[GFN1-xTB (tight binding)] trigonal SnZr3S4Se4 (space group P3m1) (remark: doubtful: it relaxed to a cell whose proportions differ from the given one's by over 8%): elastic modulus C33 = 56.54 GPa, elastic modulus C44 = 6.37 GPa, Poisson's ratio from the Hill-averaged bulk and shear moduli = 0.349
[HSE06] GaAl4P2As3 (space group I-4m2): elastic modulus C33 = 126.9 GPa, elastic modulus C44 = 61.42 GPa, Poisson's ratio from the Hill-averaged bulk and shear moduli = 0.247, Vickers hardness (empirical model) = 7.288 GPa, polycrystalline P-wave velocity = 6.379 km s⁻¹, transverse elastic wave velocity in the polycrystal = 3.696 km s⁻¹
[r2SCAN] hexagonal RbYbSe2 (space group P6_3/mmc): elastic modulus C33 = 75.97 GPa, elastic modulus C44 = 24.77 GPa, Poisson's ratio from the Hill-averaged bulk and shear moduli = 0.242, polycrystalline P-wave velocity = 3.602 km s⁻¹, transverse elastic wave velocity in the polycrystal = 2.103 km s⁻¹, Θ_D (elastic) = 224.6 K
[r2SCAN] tetragonal Ti2NbGa2 (space group P4/mbm): elastic modulus C33 = 138.8 GPa, elastic modulus C44 = 102.6 GPa, Poisson's ratio from the Hill-averaged bulk and shear moduli = 0.303, polycrystalline P-wave velocity = 5.809 km s⁻¹, transverse elastic wave velocity in the polycrystal = 3.089 km s⁻¹, Θ_D (elastic) = 404.9 K